HfZrSiGeO8 in I-4 | PBE | volume 10.4 Å3/atom